double perovskite Pb₂MgTeO₆ (space group R3̄, #148) by r2SCAN → density 8.61 g/cm³, energy above competing phases 2 meV/atom, cohesive energy 4.28 eV/atom